First-principles data

wurtzite AlN [P63mc], Ca on Al's site next to a vacancy of N, charge +1, spin 1/2, about Cs symmetry, nucleus: Al with 3 N at 1.82 to 1.85 Å, with the most spin, mean of 2 alike by DD-PBE0 on HSE06 geometries (remark: the isotropic part lacks core polarization) => isotropic component of the aluminum-27 hyperfine interaction 83.7 MHz, axial part b of the aluminum-27 hyperfine interaction (A∥ = A_iso + 2b) 16.2 MHz